Calculated properties

[r2SCAN+rVV10] monoclinic C12H12CuN10O2 (P2_1/c): magnetic moment at the Cu site = 0.67 μB
[r2SCAN+U+rVV10] triclinic KCu2MoCl8 (P-1): magnetic moment at the Cu site = -0.35 μB, magnetic moment at the Mo site = 1.47 μB
[r2SCAN+U] Tl5Pu3O12 (P-62m): magnetic moment at the Pu site = 1.69 μB
[r²SCAN] tetragonal MgPd6Pt (P4/mmm): magnetic moment at the Pt site = 0.21 μB